First-principles data

1. [Cr(H2PO4)(H2O)5]2+ in water, octahedral, quartet, ligand bound by 1 phosphoryl O, protonated at phosphoryl O ×2; ligand, in any protonation state: phosphate: ωB97M-V/SMD//B3LYP-D4 with no outer waters Wiberg bond order from Cr to the ligand's phosphoryl O 0.49, lowest Wiberg bond order from Cr to water 0.32, highest Wiberg bond order from Cr to water 0.37